DFT results

- ZrIn2Ga (P4/mmm), Nb-on-Zr substitution, 1 in 8: AM05 near-Fermi-level density of states (DOS, window half-width ≈ 0.4 eV) 0.443 states/eV per atom